At the r2SCAN on HSE06 geometries level, Zn on Ga's site next to Zn on Ga's site in wurtzite GaN in P63mc (charge -1, spin 1/2, about Cs symmetry, nucleus: Ga with 4 N at 1.92 to 1.95 Å, 1.92 Å from the atom with the most spin) (remark: the isotropic part lacks core polarization; in a test radical the isotropic part was over 25% off the all-electron value) shows a Fermi contact term for ⁶⁹Ga of -77.4 MHz and a dipolar hyperfine coupling T(⁶⁹Ga) (A∥ = A_iso + 2T) of -1.78 MHz. According to PBEsol on HSE06 geometries, Sn on Ga's site next to Zn on Ga's site in beta-Ga2O3 in C2/m (charge +1, spin 1/2, on the Ga site with 4 O at a mean 1.84 Å and the Ga site with 6 O at a mean 2.00 Å, about Cs symmetry, nucleus: Ga with 6 O at 1.88 to 2.10 Å, 4.36 Å from the atom with the most spin, mean of 2 alike) (remark: the isotropic part lacks core polarization) has a Fermi contact term for ⁶⁹Ga of -8.24 MHz and a dipolar hyperfine coupling T(⁶⁹Ga) (A∥ = A_iso + 2T) of 0.75 MHz.